Simulation summary

| compound | symmetry | functional | result |
|---|---|---|---|
| BiCu2SbS4 | P3m1, trigonal | r2SCAN+D4 | net magnetic moment μ 0.00 Bohr magnetons per atom |
| ZnHfTe | P4/nmm, tetragonal | PBEsol | modulus of rigidity (G) 34 GPa; tensile modulus 92 GPa |